DFT results

- Cl-Si(100)(2×1) with one Si-Cl bond on each dimer atom, one impact of a neutral 35 eV Ar atom, incident along the normal, on a line that passes 1.91 Å from Si 1.2 Å below the top and 0.14 Å from Si 2.5 Å below the top, slab at 0 K, depths below the host's highest atom, negative above it: r2SCAN molecular dynamics (remark: one trajectory, not a mean) kinetic energy of the slab (at 548.7 fs) 2.16 eV
- pristine monoclinic HfO2(-111), one impact of a neutral 50 eV Ar atom, incident along the normal, aimed at a point 0.1 Å from the highest Hf atom, on a line that passes 1.69 Å from O at the top and 0.10 Å from Hf 0.9 Å below the top, slab at 0 K, depths below the host's highest atom, negative above it: r2SCAN molecular dynamics (remark: the pseudopotentials make the closest collision's repulsion too high; one trajectory, not a mean) kinetic energy of the slab (at 26.8 fs) 22.41 eV, kinetic energy of the slab (at 33.8 fs) 24.97 eV, kinetic energy of the slab (at 40.2 fs) 22.74 eV, kinetic energy of the slab (at 46.5 fs) 20.69 eV, kinetic energy of the slab (at 89 fs) 10.96 eV, kinetic energy of the slab (at 507.9 fs) 9.45 eV
- clean W(100) surface, one impact of a neutral 15 eV He atom, normally incident, aimed 1.18 Å from one top-layer W atom and 1.79 Å from another, substrate temperature 0 K, depths relative to the highest substrate atom, negative above it: r2SCAN molecular dynamics (remark: one trajectory, not a mean) kinetic energy of the slab (at 95.6 fs) 0.44 eV
- clean Pt(111) surface, one impact of a neutral 4 eV Xe atom, 45° off-normal incidence, aimed along a line 1.72 Å from one top-layer Pt atom and 1.99 Å from another, substrate temperature 0 K, depths relative to the highest substrate atom, negative above it: r2SCAN molecular dynamics (remark: one trajectory, not a mean) kinetic energy of the slab (at 1.3 fs) 0.00 eV, kinetic energy of the slab (at 27.2 fs) 0.00 eV, kinetic energy of the slab (at 53.7 fs) 0.00 eV, kinetic energy of the slab (at 80.2 fs) 0.00 eV, kinetic energy of the slab (at 107.3 fs) 0.01 eV, kinetic energy of the slab (at 136.7 fs) 0.27 eV